PET-OMAD-S (machine-learned potential) run on AsB2Sb [Cm], +3% strain along [100], no Poisson relaxation finished: E_strain = 9.986 meV atom⁻¹, σ (uniaxial, tension positive) = 6.623 GPa
EAM (force field) run on σ-AlTa2, +3.6% (110) biaxial strain, out-of-plane dimension fixed finished: E_strain = 48.36 meV atom⁻¹, ⟨σ∥⟩ (tension positive) = 11.30 GPa
MACE-MPA-0 (machine-learned potential) run on BLiSe2 [I-42d], -1.5% strain along [001], no Poisson relaxation finished: E_strain = 0.953 meV atom⁻¹, σ (uniaxial, tension positive) = -1.108 GPa
PET-OMat-S (machine-learned potential) run on AlAsGa3Sb3 [P3m1], under biaxial strain of -2% in the (0001) plane finished: E_strain = 8.482 meV atom⁻¹, ⟨σ∥⟩ (tension positive) = -2.429 GPa
DFT-r2SCAN run on Br4Fr3K [Cmmm], -3% uniaxial deformation along [010] finished: E_strain = 4.842 meV atom⁻¹, σ (uniaxial, tension positive) = -1.093 GPa
DFT-PBEsol run on FeGe2MnZr [I-4m2], under biaxial strain of +3% in the (110) plane (remark: doubtful) finished: E_strain = 23.38 meV atom⁻¹
DFT-r2SCAN run on In7Te [Fm-3m], +1.6% strain along [111], no Poisson relaxation finished: E_strain = 1.259 meV atom⁻¹, σ (uniaxial, tension positive) = 0.933 GPa
DFT-PBEsol run on MnFeSn [Pnma], -3.6% biaxial strain in the (001) plane, other dimensions held (remark: doubtful) finished: E_strain = 40.53 meV atom⁻¹
EAM (force field) run on TiWAl6 [C2/m], +1% uniaxial strain along [100] (remark: doubtful: it relaxed to a cell whose proportions differ from the given one's by over 8%) finished: E_strain = 0.288 meV atom⁻¹, σ (uniaxial, tension positive) = 0.513 GPa
SevenNet-l3i5+D3(BJ) (machine-learned potential) run on Al4CaMg4N8Sr [P1], +2.25% (001) biaxial strain, out-of-plane dimension fixed finished: E_strain = 10.61 meV atom⁻¹, ⟨σ∥⟩ (tension positive) = 5.975 GPa
DFT-PBEsol run on orthorhombic perovskite calcium zirconate, under biaxial strain of +0.8% in the (010) plane finished: E_strain = 1.683 meV atom⁻¹, ⟨σ∥⟩ (tension positive) = 2.706 GPa
CHGNet 0.3.0+D3(BJ) (machine-learned potential) run on AlCl6Sb [C2/m], under biaxial strain of -0.5% in the (010) plane finished: E_strain = 0.067 meV atom⁻¹, ⟨σ∥⟩ (tension positive) = -0.071 GPa
PET-OMat-S (machine-learned potential) run on BaSrY2O5 [P-1], +0.75% biaxial strain in the (001) plane finished: E_strain = 0.821 meV atom⁻¹, ⟨σ∥⟩ (tension positive) = 1.016 GPa
PET-OMat-S (machine-learned potential) run on Ir7Nb5 [Pmm2], +3.6% (001) biaxial strain, out-of-plane dimension fixed finished: E_strain = 66.99 meV atom⁻¹, ⟨σ∥⟩ (tension positive) = 16.92 GPa
rev-vdW-DF2 run on BiP2SbTe6 [Cm], under biaxial strain of -1.5% in the (100) plane finished: E_strain = 2.854 meV atom⁻¹, ⟨σ∥⟩ (tension positive) = -1.013 GPa
CHGNet 0.3.0 (machine-learned potential) run on Ag3Ba2CuO4 [C2/m], under biaxial strain of +2.4% in the (001) plane finished: E_strain = 3.762 meV atom⁻¹, ⟨σ∥⟩ (tension positive) = 1.440 GPa
MACE-MPA-0 (machine-learned potential) run on C2SiTi [P63mc], shear strain of +2.4% between the [0001] and [11-20] directions finished: E_strain = 1.331 meV atom⁻¹, shear stress component = 1.546 GPa
r²SCAN+D3(BJ) run on gray selenium, +4.5% strain along [11-20], no Poisson relaxation finished: E_strain = 2.692 meV atom⁻¹, σ (uniaxial, tension positive) = 0.738 GPa
r²SCAN+D3(BJ) run on HfSn4Se10 [P-3m1], -4.5% uniaxial strain along [1-100], other dimensions held finished: E_strain = 20.98 meV atom⁻¹, σ (uniaxial, tension positive) = -5.890 GPa
PET-OMat-S (machine-learned potential) run on W4IrPt3 [Fmm2], -0.8% uniaxial strain along [010] finished: E_strain = 1.508 meV atom⁻¹, σ (uniaxial, tension positive) = -3.964 GPa
PET-OMAD-S (machine-learned potential) run on RhTeZn [F-43m], under biaxial strain of +1.2% in the (110) plane finished: E_strain = 1.540 meV atom⁻¹, ⟨σ∥⟩ (tension positive) = 1.023 GPa
PET-OMat-S (machine-learned potential) run on H2LaO4Yb [Pm], under biaxial strain of -1.6% in the (100) plane finished: E_strain = 3.003 meV atom⁻¹, ⟨σ∥⟩ (tension positive) = -2.594 GPa
CHGNet 0.3.0 (machine-learned potential) run on Ti4CrN4 [I4/m], +1.2% biaxial strain in the (001) plane finished: E_strain = 2.730 meV atom⁻¹, ⟨σ∥⟩ (tension positive) = 3.084 GPa
DFT-PBEsol run on AsBa2Cu2F2Sb [P4mm], under biaxial strain of +1.2% in the (001) plane (remark: doubtful) finished: E_strain = 1.488 meV atom⁻¹